Simulation summary

| Crystal | Space group | Method | Long-wavelength refractive index | Electronic part of the relative permittivity (ε_el) | Index of refraction at 589 nm | Long-wavelength refractive-index anisotropy | Birefringence Δn at 589 nm | Abbe number V_d |
|---|---|---|---|---|---|---|---|---|
| Rb2TeBr4F2 | C2/m, no. 12 | r2SCAN+rVV10 shifted to the HSE06 gap | 2.04 | 4.16 | 2.20 | 0.503 | 0.710 | 7.3 |